Compound	Symmetry	Case	Method	Result
As1 In6 P5	C222	-	GFN1-xTB (tight binding)	bulk modulus 65 GPa
Ag2CoSn	P4/nmm	-	DFT-PBEsol	lattice constant a 4.077 Å; lattice constant c 7.693 Å; density 10.22 g/cm³; mean distance to the nearest neighbour 2.687 Å; shortest distance between two atoms 2.574 Å
Bi1 Na2 Nb1 O6	Fm3̄m	-	revTPSS	electron effective mass 0.25 m_e
Cd1 Cl1 H1 O1	P6₃mc	Cl-site Br, 1 in 8	HSE06@PBE	calculated widest gap near the Fermi level 3.496 eV; calculated gap between filled and empty levels 3.496 eV
chalcopyrite ZnSiP₂	-	(110)-oriented surface, 9.6 Å film	HSE06@PBE	electron affinity 4.4 eV
Fe1 H2 O2	P3̄m1	2D form, 1 layer	r2SCAN+rVV10	cleavage energy 0.7 J/m2
Hf3 O8 Zr1	P4̄m2	neutral Zr antisite on the Hf site (site 1 of 2), 48-atom cell, from the pure elements	MACE-MPA-0+D3(BJ) (machine-learned potential)	formation energy 0.6 eV
Mo3 Ta1	Fm3̄m	-	DFT-PBE	bulk modulus 246 GPa